crystal; case; theory; remark; decrease in the lattice contribution to the thermal conductivity at 300 K [%]; 1/κ_defective − 1/κ_pristine at 300 K [m K/kW]
3C-SiC; substitutional chromium impurity at the silicon site (Cr_Si), charge +2, defect conc. 1E20 cm-3, w/o free-carrier scattering; PBEsol (partly with r²SCAN force constants) + T-matrix and Boltzmann transport; "the same calculation in r2SCAN missed its lab check on dopants that give free carriers; the defect's scattering is probably a little low; may not be converged in the phonon mesh; from a small supercell, whose images affect the defect strongly"; 47; 1.8